First-principles data

Q: What does r2SCAN meta-GGA give for an O vacancy near the monoclinic-HfO2(001)/amorphous-SiO2 interface (m-HfO2 side of interface 1, defect-interface separation 0.7 Å) (remark: one site in one model; shallow levels aren't counted; the defect moves or rebonds away from this site; its rebonding leaves an atom further out short of a bond)?
A: The stable charge with the Fermi level at the CBM of monoclinic HfO2 is -2 e.